{"formula": "ZnFe3O2(PO4)2", "sg": "C2", "xc": "r²SCAN+U", "largest altermagnetic band splitting [eV]": 0.51, "avg. altermagnetic splitting ΔE_avg [eV]": 0.187, "altermagnetic (AM) stabilisation energy ΔE = min(E_non-AM) − min(E_AM) [meV per magnetic atom]": 10.7}
{"formula": "Mn2CrF6", "sg": "P2_1/c", "xc": "r²SCAN+U", "largest altermagnetic band splitting [eV]": 0.03, "avg. altermagnetic splitting ΔE_avg [eV]": 0.009, "altermagnetic (AM) stabilisation energy ΔE = min(E_non-AM) − min(E_AM) [meV per magnetic atom]": 2.7}
{"formula": "manganese silicon phosphide", "sg": "I-42d", "xc": "DFT-r2SCAN", "largest altermagnetic band splitting [eV]": 0.26, "avg. altermagnetic splitting ΔE_avg [eV]": 0.042, "altermagnetic (AM) stabilisation energy ΔE = min(E_non-AM) − min(E_AM) [meV per magnetic atom]": 35.3}
{"formula": "Co2(AsO4)(OH)", "sg": "Cc", "xc": "r²SCAN+U", "largest altermagnetic band splitting [eV]": 0.18, "avg. altermagnetic splitting ΔE_avg [eV]": 0.043, "altermagnetic (AM) stabilisation energy ΔE = min(E_non-AM) − min(E_AM) [meV per magnetic atom]": 2.1}
{"formula": "NaMnCl3", "sg": "P6322", "xc": "r²SCAN+U", "largest altermagnetic band splitting [eV]": 0.23, "avg. altermagnetic splitting ΔE_avg [eV]": 0.033, "altermagnetic (AM) stabilisation energy ΔE = min(E_non-AM) − min(E_AM) [meV per magnetic atom]": 9.7}
{"formula": "Ni2MnF6", "sg": "P42/mnm", "xc": "r²SCAN+U+rVV10", "largest altermagnetic band splitting [eV]": 0.15, "avg. altermagnetic splitting ΔE_avg [eV]": 0.056, "altermagnetic (AM) stabilisation energy ΔE = min(E_non-AM) − min(E_AM) [meV per magnetic atom]": 7.3}
{"formula": "KMn2H5", "sg": "P-62m", "xc": "DFT-r2SCAN", "largest altermagnetic band splitting [eV]": 0.00, "avg. altermagnetic splitting ΔE_avg [eV]": 0.000, "altermagnetic (AM) stabilisation energy ΔE = min(E_non-AM) − min(E_AM) [meV per magnetic atom]": 12.4}
{"formula": "hexagonal cesium manganese trifluoride", "sg": "P6_3/mmc", "xc": "r²SCAN+rVV10", "largest altermagnetic band splitting [eV]": 0.00, "avg. altermagnetic splitting ΔE_avg [eV]": 0.000, "altermagnetic (AM) stabilisation energy ΔE = min(E_non-AM) − min(E_AM) [meV per magnetic atom]": 3.1}
{"formula": "ferric vanadate", "sg": "Cc", "xc": "r²SCAN+U", "largest altermagnetic band splitting [eV]": 0.58, "avg. altermagnetic splitting ΔE_avg [eV]": 0.087, "altermagnetic (AM) stabilisation energy ΔE = min(E_non-AM) − min(E_AM) [meV per magnetic atom]": 7.6}
{"formula": "NaMnF3", "sg": "Pnma", "xc": "DFT-r2SCAN", "largest altermagnetic band splitting [eV]": 0.01, "avg. altermagnetic splitting ΔE_avg [eV]": 0.002, "altermagnetic (AM) stabilisation energy ΔE = min(E_non-AM) − min(E_AM) [meV per magnetic atom]": 12.8}
{"formula": "Co2(PO4)Cl", "sg": "I41/amd", "xc": "r²SCAN+U+rVV10", "largest altermagnetic band splitting [eV]": 0.31, "avg. altermagnetic splitting ΔE_avg [eV]": 0.045, "altermagnetic (AM) stabilisation energy ΔE = min(E_non-AM) − min(E_AM) [meV per magnetic atom]": 5.1}
{"formula": "LiMnScS3", "sg": "P6_322", "xc": "r²SCAN+rVV10", "largest altermagnetic band splitting [eV]": 0.43, "avg. altermagnetic splitting ΔE_avg [eV]": 0.099, "altermagnetic (AM) stabilisation energy ΔE = min(E_non-AM) − min(E_AM) [meV per magnetic atom]": 25.7}
{"formula": "NaCrH4", "sg": "P2_1", "xc": "DFT-r2SCAN", "largest altermagnetic band splitting [eV]": 0.29, "avg. altermagnetic splitting ΔE_avg [eV]": 0.043, "altermagnetic (AM) stabilisation energy ΔE = min(E_non-AM) − min(E_AM) [meV per magnetic atom]": 0.7}
{"formula": "NaMoOF2", "sg": "Imma", "xc": "DFT-r2SCAN", "largest altermagnetic band splitting [eV]": 0.05, "avg. altermagnetic splitting ΔE_avg [eV]": 0.008, "altermagnetic (AM) stabilisation energy ΔE = min(E_non-AM) − min(E_AM) [meV per magnetic atom]": 14.3}
{"formula": "Mn2CrBr6", "sg": "Pnnm", "xc": "r²SCAN+U+rVV10", "largest altermagnetic band splitting [eV]": 0.30, "avg. altermagnetic splitting ΔE_avg [eV]": 0.094, "altermagnetic (AM) stabilisation energy ΔE = min(E_non-AM) − min(E_AM) [meV per magnetic atom]": 6.5}
{"formula": "vanadium(III) bromide", "sg": "C2/c", "xc": "r²SCAN+U+rVV10", "largest altermagnetic band splitting [eV]": 0.16, "avg. altermagnetic splitting ΔE_avg [eV]": 0.029, "altermagnetic (AM) stabilisation energy ΔE = min(E_non-AM) − min(E_AM) [meV per magnetic atom]": -0.4}
{"formula": "MnFeO3", "sg": "Cc", "xc": "r²SCAN+U", "largest altermagnetic band splitting [eV]": 0.23, "avg. altermagnetic splitting ΔE_avg [eV]": 0.063, "altermagnetic (AM) stabilisation energy ΔE = min(E_non-AM) − min(E_AM) [meV per magnetic atom]": 7.0}
{"formula": "CoFeMoO6", "sg": "P-42_1m", "xc": "r²SCAN+rVV10", "largest altermagnetic band splitting [eV]": 0.43, "avg. altermagnetic splitting ΔE_avg [eV]": 0.084, "altermagnetic (AM) stabilisation energy ΔE = min(E_non-AM) − min(E_AM) [meV per magnetic atom]": -0.3}
{"formula": "CoMoO(PO4)", "sg": "Pnma", "xc": "r²SCAN+U", "largest altermagnetic band splitting [eV]": 0.10, "avg. altermagnetic splitting ΔE_avg [eV]": 0.014, "altermagnetic (AM) stabilisation energy ΔE = min(E_non-AM) − min(E_AM) [meV per magnetic atom]": 3.6}
{"formula": "epsilon-ferric oxyhydroxide", "xc": "r²SCAN+U", "largest altermagnetic band splitting [eV]": 0.42, "avg. altermagnetic splitting ΔE_avg [eV]": 0.085, "altermagnetic (AM) stabilisation energy ΔE = min(E_non-AM) − min(E_AM) [meV per magnetic atom]": 39.1}
{"formula": "stannite-type CuMn2InSe4", "xc": "DFT-r2SCAN", "largest altermagnetic band splitting [eV]": 0.14, "altermagnetic (AM) stabilisation energy ΔE = min(E_non-AM) − min(E_AM) [meV per magnetic atom]": 5.5}
{"formula": "Co2ClF5", "sg": "C2", "xc": "DFT-r2SCAN", "largest altermagnetic band splitting [eV]": 0.23, "avg. altermagnetic splitting ΔE_avg [eV]": 0.052, "altermagnetic (AM) stabilisation energy ΔE = min(E_non-AM) − min(E_AM) [meV per magnetic atom]": 13.8}
{"formula": "2H delafossite cuprous ferrite", "xc": "r²SCAN+U", "largest altermagnetic band splitting [eV]": 0.15, "altermagnetic (AM) stabilisation energy ΔE = min(E_non-AM) − min(E_AM) [meV per magnetic atom]": 2.8}
{"formula": "LiFeO2", "sg": "Pna21", "xc": "r²SCAN+U", "largest altermagnetic band splitting [eV]": 0.18, "avg. altermagnetic splitting ΔE_avg [eV]": 0.019, "altermagnetic (AM) stabilisation energy ΔE = min(E_non-AM) − min(E_AM) [meV per magnetic atom]": 50.7}